Simulation summary

Mg5Au in R32, (10-10) surface, 6.2 Å film | LDA (remark: doubtful: it includes the strain energy of another functional's geometry) | surface formation energy 0.94 J m⁻²
pyrite-type P<sub>2</sub>Si, Sb incorporated on the Si sublattice, 1 in 8 | PBEsol | density of electronic states g(E) within roughly 0.4 eV on either side of the Fermi level 0.144 states/eV per atom